First-principles data

Q: What does r2SCAN meta-GGA give for CrSnSe3 (R-3)?
A: The bulk modulus is 64 GPa.

Task: estimate the r2SCAN meta-GGA result for ZnCo2Mo (No. 123).
Answer: bulk modulus 169 GPa